Computed values

GGA-PBEsol run on Au2Ag3 (space group C2/m), (001) surface, 4.5 Å film finished: surface energy = 1.23 J/m2
rSCAN run on Al4CO4 (space group Cmc21), (010) surface, 8.6 Å film (remark: doubtful: it includes the strain energy of another functional's geometry) finished: surface energy = 2.74 J/m2
HSE run on orthorhombic Ga3NPAs (space group Imm2), (010) face, 5.5 Å thin film finished: surface energy = 0.81 J/m2
DFT-LDA run on trigonal Zr3TiAs4 (space group P3m1), (11-20) face, 7.5 Å thin film (remark: doubtful: it includes the strain energy of another functional's geometry) finished: surface energy = 1.67 J/m2
GGA-PBEsol run on Sn2AsTe (space group R3m), (11-20) surface, 4.1 Å film finished: surface energy = 0.30 J/m2
PET-OMat-S (machine-learned potential) run on tetragonal NiZrP2 (space group P4/nmm), (100) face, 3.6 Å thin film finished: surface energy = 1.40 J/m2
PET-MAD-S 1.6 (machine-learned potential) run on cubic MgZrPd2 (space group Fm-3m), (110) face, 4.6 Å thin film finished: surface energy = 1.33 J/m2
GGA-PBEsol run on cubic TiVMoCo (space group F-43m), (110) face, 6.3 Å thin film finished: surface energy = 2.84 J/m2
HSE12s run on monoclinic Pt2AuZn6 (space group C2/m), (010) face, 7.6 Å thin film (remark: doubtful: it includes the strain energy of another functional's geometry) finished: surface energy = 1.24 J/m2
rev-vdW-DF2 run on TiPdNiAl (space group F-43m), (110) surface, 12.8 Å film (remark: doubtful: it includes the strain energy of another functional's geometry) finished: surface energy = 1.83 J/m2
rVV10 run on monoclinic PtTe5 (space group P2/m), (100) face, 10.2 Å thin film (remark: doubtful: it includes the strain energy of another functional's geometry) finished: surface energy = 0.42 J/m2
HISS run on hexagonal Cr4ZnC2P (space group P-6m2), (11-20) face, 5.7 Å thin film (remark: doubtful: it includes the strain energy of another functional's geometry) finished: surface energy = -0.16 J/m2
DFT-LDA run on Cs2BaI4 (space group C2/m), (001) surface, 9.3 Å film (remark: doubtful: it includes the strain energy of another functional's geometry) finished: surface energy = 0.13 J/m2
GGA-PBEsol run on tetragonal MnPdP (space group P4/nmm), (100) face, 3.6 Å thin film finished: surface energy = 1.77 J/m2
PET-MAD-S 1.6 (machine-learned potential) run on LaNb2Al4 (space group I4/mmm), (100) surface, 10.5 Å film finished: surface energy = 1.70 J/m2
MACE-MPA-0 (machine-learned potential) run on trigonal GaAlAs2 (space group P-3m1), (11-20) face, 11.2 Å thin film finished: surface energy = 0.09 J/m2
MEAM (force field) run on L12 trinickel aluminide, (311) face, 5.3 Å thin film finished: surface energy = 2.08 J/m2
PET-OMat-S (machine-learned potential) run on orthorhombic Sr3Cu2Ge3 (space group Cmcm), (110) face, 7.9 Å thin film finished: surface energy = 0.76 J/m2
r²SCAN run on monoclinic BaSr4Ca8 (space group C2/m), (110) face, 10.3 Å thin film finished: surface energy = 0.51 J/m2
HSE run on tetragonal PdAg4Zn5 (space group P4/mmm), (101) face, 9.1 Å thin film (remark: doubtful: it includes the strain energy of another functional's geometry) finished: surface energy = 1.15 J/m2
PET-OMat-S (machine-learned potential) run on monoclinic Zr3Au2Zn4 (space group C2/m), (001) face, 14.0 Å thin film finished: surface energy = 1.23 J/m2
HSE run on rhombohedral Zn5SSe3Te (space group R3m), (11-20) face, 8.0 Å thin film finished: surface energy = 0.29 J/m2
r²SCAN run on rhombohedral In6Sn7 (space group R-3m), (0001) face, 10.1 Å thin film (remark: doubtful: it includes the strain energy of another functional's geometry) finished: surface energy = 0.37 J/m2
GGA-PBEsol run on InGa2Al2N5 (space group I4mm), (110) surface, 8.6 Å film finished: surface energy = 0.81 J/m2
HSE run on orthorhombic La3ScO6 (space group Amm2), (010) face, 18.7 Å thin film finished: surface energy = 1.44 J/m2
MACE-MPA-0 (machine-learned potential) run on orthorhombic BaCaSi (space group Pnma), (100) face, 8.4 Å thin film finished: surface energy = 0.67 J/m2
WC run on tetragonal zinc germanium nitride (ZnGeN2) (space group I-42d), (110) face, 9.6 Å thin film (remark: doubtful: it includes the strain energy of another functional's geometry) finished: surface energy = 1.85 J/m2
r²SCAN run on orthorhombic ScHfGe4 (space group Amm2), (010) face, 7.6 Å thin film finished: surface energy = 1.63 J/m2
r2SCAN+SOC run on TiRuRhIn (space group F-43m), (110) surface, 4.4 Å film (remark: doubtful: it includes the strain energy of another functional's geometry) finished: surface energy = 1.83 J/m2
PET-OMAD-S (machine-learned potential) run on Hf2Ir (space group I4/mmm), (100) surface, 6.5 Å film finished: surface energy = 2.41 J/m2
N12 run on SrZn2GeSi (space group I4mm), (100) surface, 8.7 Å film (remark: doubtful: it includes the strain energy of another functional's geometry) finished: surface energy = 0.84 J/m2
N12-SX run on hexagonal Sr3CoC3N3 (space group P6_3/m), (0001) face, 8.0 Å thin film (remark: doubtful: it includes the strain energy of another functional's geometry) finished: surface energy = 0.65 J/m2